dicobalt hexacarbonyl tert-butylacetylene adsorbed on Si(111), with one Cl on each top Si atom, coverage 0.87 per nm², intact | r2SCAN+rVV10 | surface deformation energy 0.01 eV | deformation energy of the adsorbate 0.00 eV | interaction energy of the strained adsorbate and surface in the distortion/interaction analysis -0.69 eV | dispersion component of the adsorption energy from the nonlocal correlation functional -0.57 eV
NH2 adsorbed on Ge(100)-(2×1), with one SH and one H on each dimer, and every SH on the same side of the row, coverage 0.78 per nm², intact | r2SCAN+rVV10 (remark: at best metastable, as a reacted form is lower in r2SCAN+rVV10; a bond of the surface opens) | surface deformation energy 1.55 eV | deformation energy of the adsorbate 0.02 eV | interaction energy of the strained adsorbate and surface in the distortion/interaction analysis -3.11 eV | dispersion component of the adsorption energy from the nonlocal correlation functional -0.14 eV | ZPE change on adsorption 0.19 eV | largest harmonic wavenumber of the adsorbed species 3545 cm⁻¹